Simulation summary

| formula | symmetry | functional | result |
|---|---|---|---|
| BeCd₄Te₅ | Imm2 | r²SCAN+rVV10 | formation energy per atom -0.48 eV/atom |
| ZnNi₅Fe₄(110) surface | Pmmm | r2SCAN | surface energy 2.11 J/m² |
| InY₃O₆ | Ia3̄ | r2SCAN | net magnetic moment μ 0.00 μ_B/atom |
| SnAlAgSe₄ | I4̄ | r²SCAN+rVV10 | G-modulus 16 GPa; Young modulus 41 GPa |